PtSn(10$\bar{1}$1)/Cu(111), coincidence cell 4; r2SCAN+rVV10; work of separation per unit area 2.51 J m-2; shortest interatomic distance across the interface 2.36 Å; ΔΦ (PtSn relative to Cu) -0.0878 eV
Zn(0001)/MgTe$_{2}$O$_{5}$(010) interface; r2SCAN+rVV10 with HSE06 band edges (remark: this method failed a lab check: a barrier's change between two metals on one substrate); n-type Schottky barrier height 0.707 eV; p-type Schottky barrier height 2.56 eV
Hf3Rh2C2 (P-3m1), (0001) surface; r2SCAN; surface energy 1.2 J m-2
BaZrO$_{3}$(100)/cubic HfO$_{2}$(111) interface; r2SCAN+rVV10 with HSE06 band edges; valence-band edge of BaZrO$_{3}$ above that of HfO$_{2}$ -0.0375 eV; conduction-band edge of BaZrO$_{3}$ above that of HfO$_{2}$ -0.790 eV